Calculated properties

Q: What does GGA-PBE give for ordered W₀.₅Mo₀.₅Si₂(100) [C2/m] (thickness t = 8.1 Å)?
A: The E_surf is 2.3 J/m^2.

Task: estimate the r²SCAN result for L10 MnGa(110) (thickness t = 11.5 Å) (remark: doubtful: it includes the strain energy of another functional's geometry).
Answer: E_surf 1.2 J/m^2